Computed values

Compound; Symmetry; Method; Formation energy [eV per atom]
tetragonal Lu4HfN4; #87; r2SCAN; -1.80